First-principles data

HSE06 gives KBiZr2O6 (potassium bismuth zirconium oxide) in P4mm (on the lattice of KBiTi2O6) (remark: doubtful: it relaxed to a cell whose proportions differ from the given one's by over 8%) a theoretical minimum vertical band gap of 4.904 eV.
PET-OMAD-S (machine-learned potential) gives NiAlGe (nickel aluminum germanide) in F-43m (at 16 GPa) an average volume per atom of 13 Å³/atom.
AM05 predicts that Zn2Si2P3Sb in C2 has a directionally averaged hole effective mass (harmonic mean) of 0.208 m0.
r²SCAN+rVV10 gives Ti5S2Se6Te2 in P3m1 (+2% biaxial strain in the (0001) plane) (remark: without LO-TO splitting) a highest Γ-point phonon frequency of 346 1/cm.
PBEsol gives Al3BSb2As2 in Amm2 a formation enthalpy of 0.0 eV per atom.
MACE-MPA-0 (machine-learned potential) predicts that Pb4MgS5 (lead magnesium sulfide) in R-3m has a formation enthalpy of -0.7 eV per atom.
SCAN0 gives ZnIn2S2Se2 in P1 (at 2 GPa) a theoretical minimum vertical band gap of 3.122 eV.
HSE06 gives YGaCO in P63mc a Debye temperature (elastic) of 582.3 K.
r2SCAN gives BaMg2O3 (barium magnesium oxide) in Immm a bulk modulus K of 119 GPa.
PBEsol gives Ta3NbCo4Ge4 in P-43m an average volume per atom of 15 Å³/atom.
HSE06 predicts that SrCuBiF (strontium copper bismuth fluoride) in P4/nmm has an average volume per atom of 22 Å³/atom.
PBEsol predicts that TiY3N4 (titanium yttrium nitride) in Pm has a formation enthalpy of -1.6 eV per atom.
LDA gives HgP2 (mercury phosphide) in P63/mmc (remark: without LO-TO splitting) a highest Γ-point phonon frequency of 504 1/cm.
PET-MAD-S 1.6 (machine-learned potential) predicts that Sc2InAlN4 in C2/m has a formation enthalpy of -1.4 eV per atom.
PBEsol gives K2Ag2Cd2SeS3 in P1 a formation enthalpy of -0.6 eV per atom.
PBEsol gives Cu2HgBrCl2I in P1 (+1.6% biaxial strain in the (001) plane) (remark: without LO-TO splitting) a highest Γ-point phonon frequency of 247 1/cm.
HSE06 predicts that the Ba-Sr-Pd compound Ba2Sr3Pd in Immm (-2.4% biaxial strain in the (001) plane, other dimensions held) has a density of states within about 0.2 eV of the Fermi energy of 0.748 states/eV per atom, a strain-induced change in total energy of 6.839 meV atom⁻¹ and a ⟨σ∥⟩ (tension positive) of -0.923 GPa.
PBEsol+D3(BJ) gives LaCuTe (lanthanum copper telluride) in P4/nmm (remark: doubtful: it includes the strain energy of another functional's geometry) a formation enthalpy of -0.6 eV per atom.
PBEsol predicts that LuBS3 in C2/m (on the lattice of LaBS3) (remark: without LO-TO splitting) has a highest Γ-point phonon frequency of 672 1/cm.
PET-OMAD-S (machine-learned potential) gives NaTaN2 in R-3m an average volume per atom of 12 Å³/atom.
HSE06 gives Ba3GeS2O3 in R3m a directionally averaged hole effective mass (harmonic mean) of 0.777 m0.
G0W0+BSE predicts that Cs2KCuF6 double perovskite (-0.8% biaxial strain in the (111) plane) has an EB of the lowest-lying direct exciton of 4.910 eV and an E_opt (first bright exciton) of 4.721 eV.
LDA gives InSbS3 in C2/m a formation enthalpy of -0.6 eV per atom.
r2SCAN predicts that Cu4TeSe5 in I4/m has a stiffness matrix element C33 of 141.8 GPa, a stiffness matrix element C44 of 28.53 GPa, a ν_VRH of 0.316, a polycrystalline longitudinal sound velocity of 4.385 km s⁻¹, a polycrystalline transverse sound velocity of 2.276 km s⁻¹ and a Debye temperature (elastic) of 286.2 K.